{"formula": "BaMg3Au", "sg": "P2_1/m, no. 11", "xc": "r²SCAN", "elastic stiffness constant C46 [GPa]": -5.5}
{"formula": "Ta2VS6", "sg": "Cm, no. 8", "xc": "r2SCAN+rVV10", "elastic stiffness constant C46 [GPa]": 2.7}